Calculated properties

The complex formed by titanium replacing hafnium and the nitrogen interstitial in monoclinic HfO2 [P21/c] (charge +2, C1 symmetry, local vibrational mode: the 2nd highest of 2, an asymmetric O-N-O stretch) was studied in r²SCAN, where its mode kinetic energy fraction on the defect N equals 0.61, its normalized kinetic energy distribution (KED) weight in the mode for a neighboring O atom 1.37 Å away from the defect's N equals 0.20 and its normalized kinetic energy distribution (KED) weight in the mode for a neighboring O atom 1.36 Å away from the defect's N equals 0.13.
The reaction N-Ti(NEtMe)3* + NH3 → N-Ti(NH2)(NEtMe)2* + HNEtMe (co-reactant's ligand exchange; following N-H* + Ti(NEtMe)4 → N-Ti(NEtMe)3* + HNEtMe; the grafted Ti is bonded to one N of the surface) on TiN(111) terminated by a full NH layer at the next N lattice sites (cell cross-section 0.93 nm² parallel to the surface) was studied in RPBE//r²SCAN+rVV10 (remark: r2SCAN+rVV10 missed its lab check on barriers; a lower path may exist), where its surface reaction barrier from the adsorbed reactant, E_act equals 2.27 eV, its transition state energy with respect to the isolated reactants equals 2.37 eV, its reverse activation barrier with an intermediate as starting state equals 2.54 eV and its ΔE‡_overall, largest rise from any state to a subsequent one, desorption step included equals 2.37 eV.
An O atom (neighbours Ga at 1.96 Å (which has 5 O), Ga at 2.02 Å (5 O), In at 2.14 Å (5 O), Ga at 2.24 Å (6 O)) in a-In-Ga-O (cation ratio In:Ga = 1:2) (defect-free, melt-quenched sample 1, broadened by 1 eV, energy scale aligned to the experimental peak of ZnO) was studied in LAK with a full core hole on r²SCAN geometries (remark: not checked against measurements; a learned potential made the glass), where its σ_peak (O K-edge absorption, 1st of 3 peaks) equals 1.35 Mb, its O K-edge XAS peak cross-section (peak 2 of 3) equals 0.66 Mb and its absolute height of the 3rd of 3 oxygen K-edge absorption peaks equals 0.40 Mb.
one helium atom on suspended monolayer 1H-MoSe2 with a single top-side selenium vacancy (at the penetration transition state) was studied in r²SCAN+rVV10, where its E_def(sheet) equals 1.03 eV, its total m_spin equals 0.00 μ_B, its size of the largest atomic magnetic moment antiparallel to the main moment, integrated over its PAW sphere equals 0.45 μ_B and its largest per-atom magnetic moment, absolute size within its PAW sphere equals 0.66 μ_B.